{"formula": "Sr3PbSe4", "sg": "Pmmm", "xc": "r²SCAN+rVV10", "energy separation between the two highest valence bands [eV]": 0.69}
{"formula": "RbScO2", "sg": "R-3m", "xc": "r2SCAN", "energy separation between the two highest valence bands [eV]": 0.00}
{"formula": "LaSeF", "sg": "Pnma", "xc": "r²SCAN+rVV10", "energy separation between the two highest valence bands [eV]": 0.00}
{"formula": "Hg(SeH)Br", "sg": "Cm", "xc": "r²SCAN+rVV10", "energy separation between the two highest valence bands [eV]": 0.31}
{"formula": "NaTl2F7", "sg": "R-3m", "xc": "r2SCAN", "energy separation between the two highest valence bands [eV]": 0.02}
{"formula": "ordered NaI0.8Cl0.2", "sg": "I4/mmm", "xc": "r²SCAN+rVV10", "energy separation between the two highest valence bands [eV]": 0.00}
{"formula": "Ga2Te2S", "sg": "Cc", "xc": "r²SCAN+rVV10", "energy separation between the two highest valence bands [eV]": 0.01}
{"formula": "PdSe4S2Br2", "sg": "P-1", "xc": "r²SCAN+rVV10", "energy separation between the two highest valence bands [eV]": 0.14}
{"formula": "CdIn4I6", "sg": "P4/mnc", "xc": "r²SCAN+rVV10", "energy separation between the two highest valence bands [eV]": 0.11}
{"formula": "Tb2OS2", "sg": "P21/c", "xc": "r2SCAN", "energy separation between the two highest valence bands [eV]": 0.12}
{"formula": "SrAgO2", "sg": "C2/m", "xc": "r2SCAN", "energy separation between the two highest valence bands [eV]": 0.61}
{"formula": "CuIn5S8", "sg": "F-43m", "xc": "r2SCAN", "energy separation between the two highest valence bands [eV]": 0.00}